Ge on Si's site next to interstitial Cl in diamond cubic Si (Fd-3m) was studied in HSE06, where its donor level (0/+) above E_v equals 1.08 eV and its donor ionization energy (0/+) equals 0.06 eV. MnBa2B6O12 (10-11) (R-3) (O-terminated, with O beneath) was studied in r2SCAN+U, where its depth of empty surface states below the conduction band minimum equals 0.18 eV and its isotropic surface stress f (tensile positive) equals -0.8 N/m. Al on Ge's site in Ag2GeTeS2 (Imm2) (in the growth that favours it most) was studied in r2SCAN+rVV10 with HSE06 band edges, where its defect formation energy ΔH_D,q (q = 0, E_F = E_V) equals 1.32 eV and its defect formation energy ΔH_D,q (q = -1, E_F = E_V) equals 1.36 eV. Within r2SCAN, a configurationally random alloy of CuIn0.625B0.375Se2 (I-42d) is found to have a mixing enthalpy of 45.6 meV atom⁻¹, an Ω (regular solution model) of 0.778 eV per shared site, a D_calc of 5.75 g/cm^3 and a relative volume deviation from Vegard's law of -0.1 %. The tellurium–yttrium anti-site defect pair in rock-salt YTe (Fm-3m) (charge: 0) was studied in r2SCAN+rVV10, where its formation energy of a pair of neighbouring anti-site defects equals 5.92 eV. C24H24Cl6Cu2N4O8 (01-1) (P-1) (Cl-terminated, with HCl, Cl, a half-occupied layer of C2H2, CH2 and H beneath) was studied in r2SCAN+rVV10, where its isotropic surface stress f (tensile positive) equals 0.0 N/m. Within r2SCAN+U, the (023) surface plane of ferropseudobrookite (Ti2FeO5) (O-terminated, with O, O and O beneath) is found to have a local moment on the iron atoms nearest the surface of 3.39 μB. The (001) surface of MgScRhO4 (Imma) (ending in half a plane of Mg over Sc2O4 and, on the other side, ending in half a plane of Mg over Rh2O4) was studied in r2SCAN, where its average surface formation energy equals 1.54 J m-2, its position of filled surface states above the valence band edge equals 0.34 eV, its depth of empty surface states below the conduction band minimum equals 0.29 eV and its azimuthally averaged mean surface stress (tensile > 0) equals 1.0 N/m. Interstitial Li (Li_i) in PtNa2H6 (Fm-3m) was studied in HSE06, where its donor level (0/+) above E_v equals 4.48 eV and its donor ionization energy (0/+) equals 0.13 eV. SrXe3F18P2 (001) (C2/m) (F-terminated, with F (out of Xe2F), F2P, F, F, 2 F, 2 Xe (out of Xe2F), 2 F, Sr and 2 F beneath) was studied in r2SCAN+rVV10, where its cleavage energy per unit area equals 30.6 meV Å⁻², its position of filled surface states above the valence band edge equals 0.73 eV and its isotropic surface stress f (tensile positive) equals 0.2 N/m. RuAgO3 (0001) (R-3) (Ag-terminated, with 3 O beneath) was studied in r2SCAN, where its computed surface bandgap E_g equals 0.57 eV. Mg at the In position (Mg_In) in W2InAgO8 (P2/c) was studied in r2SCAN with HSE06 band edges (remark: further charges may be stable), where its number of unpaired electrons per defect of charge 0 equals 1 and its number of unpaired electrons per defect of charge -1 equals 0.00. Within r2SCAN, the (100) surface of B2 RuAl (Pm-3m) (ending in Ru over Al) is found to have a work function of 4.55 eV. Within r2SCAN, Tb3Si2S8I (20-1) (C2/c) (S-terminated, with S and S beneath, from the bulk band edges) (remark: 4f levels left out) is found to have an electron affinity χ of 4.01 eV. Within DD-RSH-CAM, N at the S position (N_S) in Ga4LaNaS8 (Fddd) (32h site at (0.0, 0.34, 0.5)) is found to have an acceptor ionization energy (−/0) of 1.66 eV and an acceptor level (−/0) below E_c of 2.17 eV. Y2GeCl8 (C2/m) was studied in r2SCAN+rVV10, where its exfoliation energy equals 12.0 meV Å⁻², its exfoliation energy equals 50 meV atom⁻¹, its monolayer ionization energy equals 6.94 eV and its E_vac − E_CBM (monolayer) equals 3.63 eV. Within r2SCAN with HSE06 band edges, interstitial H in Zn2GaO2N (Cmc21) (in the growth that favours it most) is found to have a defect formation enthalpy with the Fermi energy at midgap of 0.55 eV. Within r2SCAN, the (10-11) surface of Ba6PdCu (P-31c) (ending in Ba over Ba and Cu) is found to have a work function of 2.29 eV. Within r2SCAN, the (110) surface of ZrFe4Si2 (Pnnm) (ending in Fe over Fe and FeSi and, on the other side, ending in Si over 2 Zr) is found to have an average surface formation energy of 2.10 J m-2 and an azimuthally averaged mean surface stress (tensile > 0) of 1.7 N/m. Within r2SCAN, CdMgS2 (100) (P-4m2) (MgS-terminated, with CdS beneath and, on the other side, CdS-terminated, with MgS beneath) is found to have an average surface formation energy of 0.57 J m-2, a position of filled surface states above the valence band edge of 0.21 eV and an azimuthally averaged mean surface stress (tensile > 0) of 0.0 N/m. Within r2SCAN+rVV10 with HSE06 band edges, a Sb monovacancy (V_Sb) in BiSb3Te6 (Cm) (2a site at (0.19, 0, 0.4)) is found to have an acceptor ionization energy (−/0) of 0.00 eV, an acceptor level (−/0) below E_c of 0.52 eV, a double acceptor level (2−/−) above E_v of 0.00 eV, a double acceptor level (2−/−) below E_c of 0.51 eV, a triple acceptor level (3−/2−) above E_v of 0.01 eV and a triple acceptor level (3−/2−) below E_c of 0.51 eV. F at the O position (F_O) in SnBiSbO6 (P312) was studied in r2SCAN with HSE06 band edges, where its number of unpaired electrons per defect of charge +1 equals 0.00, its number of unpaired electrons per defect of charge 0 equals 1 and its number of unpaired electrons per defect of charge -1 equals 0.00. Within r2SCAN, the (10-10) surface of Sr2PtGa3 (P-6m2) (ending in Ga (out of PtGa) over half a plane of Ga and 2 Sr) is found to have a work function of 3.56 eV. Within r2SCAN with HSE06 band edges, Si on B's site in Sr2CaBN3 (P4/mmm) (in the growth that favours it most) (remark: further charges may be stable) is found to have a defect formation enthalpy with the Fermi energy at midgap of 2.67 eV.